Task: estimate the r²SCAN result for Ti$_4$CrN$_4$ (I4/m).
Answer: elastic constant C$_{13}$ 104.0 GPa, elastic constant C$_{33}$ 508.2 GPa, elastic constant C$_{44}$ 138.2 GPa, isotropic Poisson ratio (VRH) 0.212, longitudinal sound velocity v$_l$ (polycrystalline) 8.810 km s⁻¹ and polycrystalline transverse sound velocity 5.328 km s⁻¹